Simulation summary

## dialuminium titanium pentaoxide (Pnma, No. 62)
r2SCAN meta-GGA results
shear modulus G: 104 GPa
Young modulus: 267 GPa
experimental value: Al2TiO5 (Cmcm): Young's modulus 17 GPa (ceramic)

## Zr13Re2 (I4/m)
r2SCAN meta-GGA results
shear modulus G: 31 GPa
Young modulus: 85 GPa

## HfTa3Nb4 (Im-3m, No. 229)
r2SCAN meta-GGA results
shear modulus G: 45 GPa
Young modulus: 124 GPa

## Ti3C2Cl (P-3m1, No. 164)
DFT (PBEsol) results
shear modulus G: 60 GPa
Young modulus: 160 GPa

## ScAlTiO5 (Pnma)
r2SCAN meta-GGA results
shear modulus G: 84 GPa
Young modulus: 218 GPa

## calcite-type AlBO3 (R-3c)
r2SCAN meta-GGA results
shear modulus G: 153 GPa
Young modulus: 375 GPa

## CoFeAu2O4 (P2/m, No. 10)
r2SCAN+U results
shear modulus G: 61 GPa
Young modulus: 163 GPa

## Pt2InSbSe2 (P21, No. 4)
r2SCAN meta-GGA results
shear modulus G: 52 GPa
Young modulus: 135 GPa

## SnGeSe4 (P4122, No. 91)
r2SCAN meta-GGA results
shear modulus G: 26 GPa
Young modulus: 64 GPa

## LaNi5Ge2 (Immm, No. 71)
r2SCAN meta-GGA results
shear modulus G: 51 GPa
Young modulus: 137 GPa

## potassium pentavanadate (P31m, No. 157)
r2SCAN+rVV10 results
shear modulus G: 24 GPa
Young modulus: 63 GPa

## MnCrN2 (P4/mmm, No. 123)
r2SCAN meta-GGA results
shear modulus G: 159.6 GPa
Young modulus: 394 GPa

## ZrZn3 (Pm-3m)
DFT (PBEsol) results
shear modulus G: 48 GPa
Young modulus: 126 GPa

## CoNiP4 (P21212, No. 18)
DFT (PBEsol) results
shear modulus G: 111 GPa
Young modulus: 274 GPa

## Ba3NbO6 (P1, No. 1)
r2SCAN meta-GGA results
shear modulus G: 29 GPa
Young modulus: 78 GPa

## SrAs2 (P21/c, No. 14)
r2SCAN+rVV10 results
shear modulus G: 22 GPa
Young modulus: 56 GPa

## Ba2CaLa2Ce3O12 (Amm2, No. 38)
r2SCAN meta-GGA results
shear modulus G: 48 GPa
Young modulus: 124 GPa

## Ag2ZnGeTe4 (I-4, No. 82)
r2SCAN meta-GGA results
shear modulus G: 17 GPa
Young modulus: 45 GPa

## Ti3Se (I-4)
DFT (PBEsol) results
shear modulus G: 64 GPa
Young modulus: 167 GPa

## Co4Mn19S14 (P-4m2, No. 115)
r2SCAN meta-GGA results
shear modulus G: 27 GPa
Young modulus: 71 GPa

## Cs3CuO3 (P-1, No. 2)
r2SCAN meta-GGA results
shear modulus G: 12 GPa
Young modulus: 31 GPa

## NaAcO2 (P21/c)
r2SCAN+rVV10 results
shear modulus G: 47 GPa
Young modulus: 120 GPa

## Cu3FeTa3O12 (R-3)
r2SCAN+U results
shear modulus G: 109 GPa
Young modulus: 283 GPa

## Y4Rh3 (R-3m, No. 166)
DFT (PBEsol) results
shear modulus G: 35 GPa
Young modulus: 93 GPa

## Pd6O3BrCl5 (I-4m2, No. 119)
r2SCAN meta-GGA results
shear modulus G: 13 GPa
Young modulus: 36 GPa

## MgCdTe2 (I-42d)
r2SCAN+rVV10 results
shear modulus G: 13 GPa
Young modulus: 36 GPa

## Mg30NiCrO32 (P4/mmm, No. 123)
r2SCAN+U results
shear modulus G: 111 GPa
Young modulus: 273 GPa

## Ag7CuI8 (F-43m, No. 216)
r2SCAN+rVV10 results
shear modulus G: 5 GPa
Young modulus: 13 GPa

## Lu2O3 (Ia-3)
r2SCAN meta-GGA results
shear modulus G: 75 GPa
Young modulus: 195 GPa
experimental value: shear modulus 69.31 GPa (Mn2O3 type, polycrystal, 293 K, 96% dense, resonance), Young's modulus 180 GPa (cubic)

## scandium digermanate (P43212, No. 96)
r2SCAN+rVV10 results
shear modulus G: 75 GPa
Young modulus: 196 GPa

## AlSiCN (Pmn21, No. 31)
r2SCAN meta-GGA results
shear modulus G: 162 GPa
Young modulus: 391 GPa

## CuGaTeS (Cc)
r2SCAN meta-GGA results
shear modulus G: 33 GPa
Young modulus: 85 GPa